Simulation summary

According to PBEsol ΔSCF on r²SCAN+rVV10 geometries, a C atom (in C6H17HfN2; bonded to 3 H and N; 3.2 Å above the adsorbate-free surface's top heavy atom) of the adsorbed product of the step O-Hf(NEtMe)3* + H2 → O-HfH(NEtMe)2* + HNEtMe (earlier: Hf(NEtMe)4 binds at O-H and loses NEtMe as HNEtMe) on silanol-terminated SiO2 (α-cristobalite, (101) face) with 4.9 single ≡Si–OH sites per nm² (coverage 0.61 per nm²) (remark: not checked against measurements; the product may have lower forms) has a core-level C 1s binding-energy shift relative to C bonded to 3 H and N in gaseous Hf(NEtMe)4, a mean over 4 such atoms of 0.39 eV.

According to rev-vdW-DF2, an ordered monolayer of the thiol C10H5F17S (R-SH → RS* + H*, R = 1H,1H,2H,2H-perfluorodecyl, H* on a surface anion) on bare tetragonal SrTiO3(001), TiO2-ended (3.3 molecules per nm², 1 per cell) (remark: this kind of calculation missed its lab check; such tilts were far too large) has a tail-group tilt (from surface normal) of 39 °.

According to r2SCAN, a Zn atom (bonded to 4 O; 1.98 Å from the defect) at an O vacancy (charge +2; the missing O was bonded to 1 In and 2 Zn; nearest metals Zn at 2.0 Å, In at 2.0 Å, Zn at 2.1 Å, Ga at 3.5 Å and In at 3.7 Å) in amorphous mixed oxide of indium, gallium and zinc in the atomic proportions 1:2:1 (remark: not checked against measurements; a learned potential made the glass; includes a lasting rearrangement of the glass; without the cell's charged background, about 0.2 eV higher per unit of positive charge; with the core hole its sign may differ) has an initial-state Zn 1s core-level binding energy shift relative to the Zn average in the defect-free film of 0.43 eV and a defect-induced initial-state shift in the Zn 1s binding energy of the same atom of 0.52 eV.

According to PBE0-D3(BJ)/SMD//B3LYP-D4 with 12 explicit outer waters, the acid dissociation [Hf(C4H4O6)(H2O)6]²⁺ ⇌ [Hf(C4H3O6)(H2O)5]⁺ + H2O + H⁺ in water (ligand, in any protonation state: L-tartrate) (remark: the same calculation in ωB97M-V/SMD missed its lab check; the method's mean absolute error on like measurements is 2.2 log units) has an acid ionization constant (pK_a) at 25 °C of -3.5.

According to r²SCAN on HSE06 geometries, Pd_Al in wurtzite aluminium nitride (P63mc, No. 186) (charge -2, spin 1/2, about Cs symmetry, nucleus: Al with 4 N at 1.82 to 1.91 Å, 3.11 Å from the atom with the most spin, mean of 2 alike) has a quadrupole coupling constant CQ(²⁷Al) of -5.25 MHz and a spin-up minus spin-down electron count in the atom's Voronoi cell of 0.007 electrons.

At the r²SCAN+rVV10 level, polar orthorhombic (Pca21) Hf0.75Zr0.25O2 with Ca on 6.25% of the cation sites and compensating vacancies on 3.12% of the O sites (stress-free, one quasi-random Hf23Zr7Ca2O62 cell, uniform polarization reversal with oxygen crossing the cation planes, through Pbcm) (remark: not checked against measurements) shows a ΔEsw (switching barrier) of 147.0 meV per formula unit, an E_reversed − E_initial (dopants fixed in place) of -3.2 meV per formula unit and a spontaneous polarisation along c, taken as half the switched charge of 64.4 μC/cm².

At the rev-vdW-DF2 with spin-orbit coupling level, MgCl2 on PtSe2 (antiparallel heterobilayer, AbC AcB stacking) (sites lettered from the bottom, anions in capitals, strained to a common lattice) (remark: not checked against measurements) shows a valence band edge Ev at the zone centre relative to the vacuum above the top surface of -5.403 eV, a layer-resolved VBM weight (layer 1, numbered bottom to top) of 100 %, a layer-resolved VBM weight (layer 2, numbered bottom to top) of 0.00 %, a CBM energy vs. the upper vacuum level (at 0.44 of Γ→M) of -4.307 eV, a fraction of the CBM state localized on layer 1 from the bottom of 98 % and a fraction of the CBM state localized on layer 2 from the bottom of 2 %.

At the HSE06 on r²SCAN geometries level, an O atom (bonded to 3 In and 1 Zn at 2.05 to 2.20 Å) in amorphous indium-zinc oxide (2:1 In:Zn) (defect-free, quenched sample 8) (remark: such values missed their lab check; a learned potential made the glass) shows a C_Q(¹⁷O) of -2.43 MHz.

According to HSE06, the (N_C + N_C) complex in carbon (C) (Fd-3m, No. 227) (charge +1, spin 1/2, about D3d symmetry, nucleus: C with 4 C at 1.54 Å, 4.85 Å from the atom with the most spin, mean of 6 alike) has a smallest-magnitude principal value of the ¹³C hyperfine tensor of 1.31 MHz, a ¹³C hyperfine principal value A2 (intermediate in magnitude) of 1.36 MHz, a largest-magnitude principal value of the ¹³C hyperfine tensor of 1.90 MHz and a core-polarization correction to the ¹³C Fermi-contact hyperfine coupling of -0.09 MHz.

At the transition-state theory on PBEsol with r²SCAN+rVV10's prefactor level, a single Cl adatom on Mo(211) (remark: the same calculation in r2SCAN+rVV10 missed its lab check on barriers) shows a hopping rate per path in the easiest direction at 25 °C of 9500 s⁻¹, a hopping rate per path in the easiest direction at 100 °C of 540000 s⁻¹, a hopping rate per path in the easiest direction at 250 °C of 5.4e+07 s⁻¹ and a hopping rate per path in the easiest direction at 400 °C of 6.9e+08 s⁻¹.

According to PBEsol ΔSCF on r²SCAN+rVV10 geometries, an O atom (bonded to C and Ru, and to Ru of the surface; O-C 1.29 Å, O-Ru 2.12 Å, O-surface Ru 2.30 Å; one of 2 alike) of intact adsorbed Ru(acac)3 on uncovered (0001) face of ruthenium (coverage 0.63 per nm²) (remark: its lab check passed, but had no case like this; partly dissociated, with a bond stretched by over 18%) has an EB(O 1s) (EF = 0, calibrated to one experimental line) of 532.10 eV.

At the ωB97M-V/SMD//B3LYP-D4 level, the first transition state in the aqueous cleavage of the Si-O bond of Si(OH)2-O in the ring Si(OH)2O(SiH2O)3 (a cluster model of SiO2) by HO2⁻ (keeping its O-O bond) (3 further explicit waters, etchant at 1 mol/L, associative path; at this point: Si-O forms) shows a Wiberg bond index of the Si–O bond to the leaving group of 0.62, a q_IAO(central Si) of 1.88 e, a charge of the departing O atom in the intrinsic atomic orbital basis of -1.03 e and a Wiberg bond index of the forming Si–O bond of 0.22.

At the DD-PBE0 on HSE06 geometries level, Au_Sn in cassiterite (tin(IV) oxide) (charge 0, spin 1/2, about C2h symmetry) shows a sum of Au atomic spin populations of 0.42 electrons, a sum of O atomic spin populations of 0.57 electrons and a sum of Sn atomic spin populations of 0.01 electrons.

According to rev-vdW-DF2, the reaction CCCH2CH2CHO* → CCCH2CH2CO* + H* on Ir(100) (remark: not checked against measurements) has a ΔE of reaction with adsorbates at infinite separation of -0.76 eV.

According to r²SCAN+rVV10, the band of the rock of NH2 bonded to Si (mixed with the wag of NH2 bonded to Hf and Si; the higher in wavenumber of 2 such; one mode per cell) at the reacting site after the step N-H* + HfCl4 → N-HfCl3* + HCl on amorphous Si3N4 with 4.3 NH2/nm² and 4.3 NH/nm² (1.2 nm² cell) (remark: one small patch, and a learned potential made the glass; the product may have lower forms) has a contrib. of named motion to band of 49 %.

At the DD-PBE0 on HSE06 geometries level, the (Si_Ge + Al_Ge) complex in α-quartz germanium(IV) oxide (charge 0, spin 1/2, about C1 symmetry) (remark: HSE06, which gave the structure, may spread the hole too far) shows a sum of Al atomic spin populations of -0.01 electrons, a sum of Ge atomic spin populations of -0.01 electrons, a sum of O atomic spin populations of 1.02 electrons and a sum of Si atomic spin populations of 0.00 electrons.

According to RPBE//rev-vdW-DF2, the reaction AlH3(N(CH3)3)* → AlH3* + N(CH3)3* on Rh(111) precovered with 2.5 Me-amd per nm² (1.57 nm² cell, Me-amd: N,N'-dimethylacetamidinate) (remark: it may split as it lands; no saddle, and the path may rise further) has a forward barrier on the proposed reaction coordinate, measured from the adsorbed reactant of 0.21 eV.

At the HSE06 on r²SCAN geometries level, an O atom (bonded to 3 In at 2.05 to 2.11 Å) in amorphous mixed oxide of indium, gallium and zinc in the atomic proportions 2:3:1 (defect-free, quenched sample 7) (remark: such values missed their lab check; a learned potential made the glass) shows a C_Q(¹⁷O) of 4.39 MHz.

At the transition-state theory on ωB97M-V//PBE0-D3(BJ) with Lindemann falloff level, the gas-phase reaction Al(N(CH3)2)2(CH3) → AlH(N(CH3)2)(CH3) + CH3NCH2 (remark: this method missed its lab check on main-group rates) shows a base-10 logarithm of the reaction rate constant in s⁻¹ at 300 °C in N2 at 100 Pa of -2.9.

At the HSE06 level, the (Zr_Al + N_O) complex in sapphire (aluminum(III) oxide) (in its lowest form at each charge) (remark: not checked against measurements) shows a relaxation volume of the defect with charge -1, electron chemical potential at the VBM of 15.0 Å^3 and a relaxation volume ΔV_rel of the -1 charge state, Fermi energy at the conduction band edge of 6.8 Å^3.

At the HSE06 on r²SCAN geometries level, Re on Si's site at the 90° Shockley partial in Si (Fd-3m) (Burgers vector 1/6⟨112⟩, line along ⟨110⟩, glide plane (111), core structure: glide set, with the single-period reconstruction, one defect per 15.4 Å of line) (remark: not checked against measurements) shows a ground-state charge of the core-segregated defect with EF at the middle of the band gap of -1 e, a thermodynamically stable defect charge state in bulk, midgap Fermi level of -1 e, a 0/-1 charge-state transition energy at the dislocation core, referenced to the bulk valence band edge of 0.47 eV and a Fermi level above the bulk VBM at which the defect in the bulk changes between charge states 0 and -1 of 0.48 eV.

According to ωB97M-V/SMD//B3LYP-D4, the aqueous reaction of HF with Ti(OH)3-NHTi(OH)3 (a model cluster for the oxidised surface of titanium nitride) that breaks the Ti–N bond (3 further explicit waters, etchant at 1 mol/L, a path on which the metal first binds the new group) (remark: this method missed its lab check; includes the metal's uptake of water; the metal may hold too few waters; forms with a further bridge, which can be much lower, were left out) has a G_rel of the reactant complex (RC) at 25 °C, with the infinitely separated reactants set to zero of -35.5 kJ mol⁻¹, a ΔG(separated reactants → intermediate) at 25 °C, with the bond still intact and a new ligand other than water on the metal of -70.9 kJ mol⁻¹ and a free energy of the product complex with respect to the isolated reactants at 25 °C of -122.5 kJ mol⁻¹.

According to r2SCAN, a Zn atom (bonded to 4 O; 3.80 Å from the defect) at an O vacancy (charge +2; the missing O was bonded to 1 Ga and 2 Zn; nearest metals Zn at 2.0 Å, Ga at 2.0 Å, Zn at 2.2 Å, Ga at 3.2 Å and Zn at 3.2 Å) in amorphous gallium-zinc oxide (1:2 Ga:Zn) (remark: such values missed their lab check; a learned potential made the glass; includes a lasting rearrangement of the glass) has a zinc-67 quadrupolar coupling C_Q of 31.6 MHz and an electric field gradient asymmetry parameter of 0.68.

According to r2SCAN, an In atom (bonded to 6 O at 2.15 to 2.39 Å) in amorphous indium-zinc oxide (5:1 In:Zn) (defect-free, quenched sample 3) (remark: such values missed their lab check, which had only other elements; a learned potential made the glass) has an indium-115 quadrupolar coupling C_Q of 146 MHz and an electric field gradient asymmetry parameter of 0.20.

At the HSE06 on r²SCAN geometries level, Pmc21 MgZnO2 doped with 2.6×10^21 cm^-3 Al on Mg sites (12.5% substitution) (ordered alloy, periodic array of neutral dopants, at the undoped r2SCAN lattice, no spin-orbit coupling) (remark: not checked against measurements) shows a height of the Fermi level above the conduction band bottom for rigid-band doping of the pure crystal to the same free-electron density of 1.589 eV and a g(EF) of the undoped host in the rigid-band model at equal electron concentration of 3.3e+21 per eV per cm³.

According to DD-PBE0 on HSE06 geometries, the (W_Hf + S_O) complex in monoclinic hafnium(IV) oxide (charge +1, spin 1/2, on the O site with 4 Hf at a mean 2.20 Å, about C1 symmetry, nucleus: Hf with 7 O at 2.05 to 2.24 Å, 3.42 Å from the atom with the most spin) (remark: hardly checked against measurements for such a metal; the isotropic part lacks core polarization) has an isotropic component of the ¹⁷⁷Hf hyperfine tensor of 24.0 MHz and a dipolar ¹⁷⁷Hf hyperfine coupling constant T (A∥ = a_iso + 2T) of 0.94 MHz.

At the DD-PBE0 on HSE06 geometries level, the (Si_Hf + Si_Hf) complex in hafnon (hafnium(IV) silicate) (charge +2, spin 1, about C1 symmetry, nucleus: Hf with 8 O at 2.08 to 2.33 Å, 4.01 Å from the atom with the most spin) (remark: the isotropic part lacks core polarization) shows an isotropic component of the ¹⁷⁷Hf hyperfine tensor of -8.27 MHz and a dipolar ¹⁷⁷Hf hyperfine coupling constant T (A∥ = a_iso + 2T) of -0.26 MHz.

At the r²SCAN on HSE06 geometries level, the (Hf_Zr + C_O) complex in monoclinic zirconium(IV) oxide (P21/c, No. 14) (charge +3, spin 1/2, on the O site with 3 Zr at a mean 2.09 Å, about C1 symmetry, nucleus: Hf with 6 O at 2.03 to 2.30 Å and 1 C at 2.46 Å, part of the defect, 2.46 Å from the atom with the most spin) shows a spin-up minus spin-down electron count in the atom's Voronoi cell of 0.048 electrons.

According to LDA on r²SCAN+rVV10 geometries, a Pca2_1 ZrO2(111) ferroelectric capacitor with V(111) electrodes under short-circuit boundary conditions (6 cation planes thick, bcc V strained to fit the film, abrupt single-domain model, polarization counted from cubic fluorite) (remark: not checked against measurements; an electrode reconstructed) has an internal electric field along the film normal (positive along the polarization) of 0.9 MV/cm.

At the PBEsol on r²SCAN+rVV10 geometries level, La in place of Hf at the 180° domain wall on (010) in polar orthorhombic (Pca21) Hf0.5Zr0.5O2 (with the tetragonal pattern kept and the polar layers in register, cations ordered in planes that alternate along c, at -2% biaxial strain across the polar axis, charge -1, defect at (0, 0, 0) of the non-polar parent's cell, one defect per 53 Å² of wall, wall moving with oxygen staying in its cation tetrahedron) (remark: not checked against measurements; the wall slides freely from some places; uncorrected for its images' field, which can attract the wall) shows an overall activation energy for the domain wall to cross the defect, easier direction of 0.543 eV and an overall energy barrier for the domain wall to pass the defect, harder direction of 0.641 eV.

According to rev-vdW-DF2 with HSE06 band edges, Si_i in hexagonal lanthanum sesquioxide (P-3m1, No. 164) (with the pure elements as reservoirs) (remark: a lower state may be missing; an unsure finite-size correction; not checked against measurements) has an energy of defect formation with the Fermi level at the gap centre of 0.65 eV.

According to harmonic transition-state theory on r²SCAN+rVV10//rev-vdW-DF2, SiHI2_ad → SiI2_ad + H_ad on the (010) facet of ScSi terminated by both Sc and Si (axis lengths c < a < b) (remark: the same calculation in rev-vdW-DF2 missed its lab check on barriers; only an estimate, as no saddle converged; a reactant or product has no intact minimum; further bonds break past the saddle) has a log10 of the forward rate constant in s⁻¹ at 200 °C of 9.8, a log10 of the forward rate constant in s⁻¹ at 300 °C of 10.4 and a log10 of the forward rate constant in s⁻¹ at 400 °C of 10.9.